Calculated properties

Ta_W in WSi₂(112) (tetragonal, Si-terminated, site depth 1.2 Å) by rev-vdW-DF2 -> minimum Ta–W interatomic distance 3.24 Å